one Au atom on free-standing pristine monolayer 1H-MoS2, at 4% biaxial tension, where it lands
functional: r²SCAN+rVV10
Bader charge of Au: -0.05 e
Hirshfeld moment of Au: 0.62 μB
net spin moment: 1 μB
shortest Au-S distance: 2.29 Å

one Au atom on free-standing monolayer 1H-WS2 with one W vacancy, where it lands
functional: r²SCAN+rVV10
Bader charge of Au: 0.19 e
Hirshfeld moment of Au: 0.08 μB
net spin moment: 1 μB
shortest Au-S distance: 2.36 Å
shortest Au-W distance: 3.02 Å

Si [Fd$\bar{3}$m], Au interstitial at the (111) coherent twin boundary, charge +1
functional: r²SCAN (VASP)
Bader charge of Au (on the lowest site in the fault): -1.0 e
shortest Au-Si distance (on the lowest site in the fault): 2.431 Å
Bader charge of Au (far from the fault): -0.9 e
shortest Au-Si distance (far from the fault): 2.447 Å

an extra Au atom in amorphous Ta50N32O18, relaxed from the largest voids, mean over sites
functional: DFT (r2SCAN)
remark: a learned potential made the glass
Bader charge of Au (at the easiest hop's saddle): -0.67 e
Bader volume of Au (at the easiest hop's saddle): 24.2 Å³
magnetic moment of Au (at the easiest hop's saddle): 0.0 μB
distance from Au to its nearest atom (at the easiest hop's saddle): 2.40 Å

HfN [Fm$\bar{3}$m], hafnium-site gold
functional: DFT (r2SCAN)
Bader charge of Au: 0.16 e
magnetic moment of Au: 0.0 μB
relaxation volume: 5.2 Å³
shortest Au-N distance: 2.25 Å
shortest Au-Hf distance: 2.88 Å

Au atom occupying an Ti site in amorphous Ti$_{42}$Si$_8$N$_{50}$, mean over sites
functional: DFT (r2SCAN)
remark: a learned potential made the glass
Bader charge of Au: -0.21 e
Bader volume of Au: 20.5 Å³
magnetic moment of Au: 0.0 μB
distance from Au to its nearest atom: 2.19 Å

lone Au atom on a substrate-free h-BN monolayer having a divacancy, where it lands
functional: r²SCAN+rVV10
Bader charge of Au: -0.04 e
Hirshfeld moment of Au: 0.18 μB
net spin moment: 1 μB
shortest Au-B distance: 2.04 Å
shortest Au-N distance: 2.07 Å

CoSi$_2$ [Fm$\bar{3}$m], cobalt-site gold
functional: DFT (r2SCAN)
Bader charge of Au: -1.84 e
magnetic moment of Au: 0.0 μB
relaxation volume: 11.8 Å³
shortest Au-Si distance: 2.50 Å